Calculated properties

reduced-density amorphous InGaZnO4 (ρ = 5.53 g cm⁻³), O atom (neighbours Ga at 1.94 Å (which has 5 O), In at 2.08 Å (4 O), In at 2.19 Å (6 O); 3.5 Å from the defect) at an O vacancy (charge 0; the missing O was bonded to 2 In and 2 Ga; nearest metals Ga at 1.7 Å, In at 1.8 Å, In at 2.4 Å, Ga at 2.5 Å and In at 3.3 Å), 1 eV broadening, energy scale calibrated to ZnO's measured peak | r2SCAN with half a core hole (remark: such values missed their lab check; a learned potential made the glass) | onset of the O K-edge absorption (where the cross-section reaches 0.25 Mb): 531.21 eV | centroid of the O K-edge absorption (over 528 to 548 eV): 538.51 eV | peak energy of the O K-edge absorption (1st of 3 peaks): 534.5 eV | peak energy of the O K-edge absorption (2nd of 3 peaks): 539.0 eV | peak energy of the O K-edge absorption (3rd of 3 peaks): 545.9 eV